In the lab, LaOF (phase not stated) shows a density of 6.02 g/cm³. When rhombohedral LaOF is calculated with DFT (r2SCAN), the G is 53.6 GPa, the Young's modulus E is 140 GPa, the Poisson's ratio ν is 0.30, the calculated density is 6.04 g/cm3, the bulk modulus B is 119 GPa and the AU is 0.10.